Simulation summary

* Ti7Nb3Si6 in P-62m: r2SCAN ΔE$_f$ -0.76 eV/atom
* Zn$_3$S$_2$Se in R3: PBEsol ΔE$_f$ -0.76 eV/atom